{"compound": "BaAu2InBi", "space_group": "I-4m2", "system": "(100) surface, 7.0 Å film", "method": "HSE06 hybrid DFT", "density of states within about 0.2 eV of the Fermi level [states/eV per atom]": 0.432}